First-principles data

Rb2CaNiF6 (Fm-3m), Cu substituting for Ni, 1 in 4 by HSE06 hybrid DFT → calculated HOMO-LUMO energy gap ΔE_HL 4.114 eV, M_tot per cell 7 μ_B, highest spin magnetic moment among all atomic sites 1.797 μ_B
Ga7P3As2Sb2 (Cm, no. 8) by r2SCAN meta-GGA → calculated HOMO-LUMO energy gap ΔE_HL 0.000 eV
HfZr3S6Se2 (P1), neutral S vacancy (site 3 of 6), 24-atom cell by r²SCAN+D3(BJ)-ATM (remark: doubtful: the moment doesn't fit the electron count, so bands are partly filled on this k-mesh) → calculated HOMO-LUMO energy gap ΔE_HL 0.000 eV
AgNCO (P2_1/m, no. 11), As replacing O, 1 in every 8 substituted by DSH → calculated HOMO-LUMO energy gap ΔE_HL 1.484 eV, M_tot per cell 1 μ_B, highest spin magnetic moment among all atomic sites 0.145 μ_B
La2ScFeO6 (P-1, no. 2), neutral Li interstitial defect, supercell of 30 atoms by HISS (remark: not the ground state) → calculated HOMO-LUMO energy gap ΔE_HL 1.579 eV, M_tot per cell 14 μ_B, highest spin magnetic moment among all atomic sites 4.234 μ_B
Cd3Hg2Zn2S7 (R3m, no. 160), P replacing S (next to 3 Cd and 1 Hg), 3.57% P doping by HSE06 hybrid DFT (remark: doubtful: a missing or small moment may come from starting with too little spin, or none) → calculated HOMO-LUMO energy gap ΔE_HL 0.000 eV, M_tot per cell 0.000 μ_B, highest spin magnetic moment among all atomic sites 0.000 μ_B
Rb3AlF6 (I4/m, no. 87), neutral Cu interstitial defect, supercell of 30 atoms by HSE06 hybrid DFT → calculated HOMO-LUMO energy gap ΔE_HL 0.882 eV
Ruddlesden-Popper Sr2TiO4, Bi replacing Sr, 1 in every 10 substituted by HSE06 hybrid DFT → calculated HOMO-LUMO energy gap ΔE_HL 0.000 eV
BN (F-43m), Co substituting for B, 12.5% Co by DD-RSH-CAM → calculated HOMO-LUMO energy gap ΔE_HL 0.000 eV, M_tot per cell 2 μ_B, highest spin magnetic moment among all atomic sites 2.259 μ_B
Ca4NiO6 (R-3c) by HSE06 hybrid DFT → calculated HOMO-LUMO energy gap ΔE_HL 3.043 eV
chalcopyrite CdGeAs2 by GGA-PBEsol (remark: doubtful: the k-points may have missed a band edge, or a crossing of bands) → calculated HOMO-LUMO energy gap ΔE_HL 0.032 eV, calculated largest energy gap near the Fermi level 0.247 eV [experiment: band gap 0.53 eV]
In5Al2P4Sb3 (Cm, no. 8), neutral In-on-Al antisite (next to 4 P), supercell of 42 atoms by GGA-PBEsol → calculated HOMO-LUMO energy gap ΔE_HL 0.000 eV
Sr2LaInTe4 (P2/m), neutral In-on-Te antisite (next to 2 In, 1 La and 3 Sr), 32-atom cell by HSE06 hybrid DFT → calculated HOMO-LUMO energy gap ΔE_HL 0.000 eV
pyrite-type PbO2, Se replacing O, 1 in every 16 substituted by HSE06 hybrid DFT → calculated HOMO-LUMO energy gap ΔE_HL 0.000 eV
Ti4VGa3 (I4/mmm, no. 139), Al replacing Ga (8-fold site), 1 in every 12 substituted by r2SCAN meta-GGA → calculated HOMO-LUMO energy gap ΔE_HL 0.000 eV
cubic ZrV2O7 (Pa-3, no. 205), Br replacing O (next to 1 V), 1 in every 28 substituted by r2SCAN meta-GGA → calculated HOMO-LUMO energy gap ΔE_HL 0.386 eV
Ga4AsSb3 (P-4m2) by r²SCAN+SOC → calculated HOMO-LUMO energy gap ΔE_HL 0.127 eV
WSnS4 (P-3m1, no. 164), neutral S-on-W antisite, supercell of 48 atoms by rVV10 → calculated HOMO-LUMO energy gap ΔE_HL 0.000 eV
Cu2HgGeS2Se2 (C2, no. 5), Bi replacing Se, 1 in every 8 substituted by r2SCAN meta-GGA → calculated HOMO-LUMO energy gap ΔE_HL 0.000 eV
MgNb2S4 (Pnnm, no. 58), neutral H interstitial defect, supercell of 28 atoms by HSE06 hybrid DFT (remark: doubtful: a missing or small moment may come from starting with too little spin, or none) → calculated HOMO-LUMO energy gap ΔE_HL 0.000 eV
CuIn3As2Te2 (P-4m2, no. 115), Mn replacing Cu, 1 in every 4 substituted by DFT-LDA (remark: doubtful: the moment doesn't fit the electron count, so bands are partly filled on this k-mesh) → calculated HOMO-LUMO energy gap ΔE_HL 0.000 eV
Ca2MgSi2O7 (P-42_1m, no. 113), Au replacing Mg, 1 in every 4 substituted by DD-PBE0 → calculated HOMO-LUMO energy gap ΔE_HL 3.862 eV, M_tot per cell 1 μ_B, highest spin magnetic moment among all atomic sites 0.452 μ_B
triclinic CuWO4 (P-1), Bi substituting for Cu, 1 in 4 by PBE0 (remark: not the ground state) → calculated HOMO-LUMO energy gap ΔE_HL 1.706 eV, M_tot per cell 2 μ_B, highest spin magnetic moment among all atomic sites 0.786 μ_B
ordered Sn0.125Ge0.875 (P-4m2, no. 115), neutral Ge vacancy defect (site 2 of 4), supercell of 32 atoms by HSE06 hybrid DFT → calculated HOMO-LUMO energy gap ΔE_HL 0.000 eV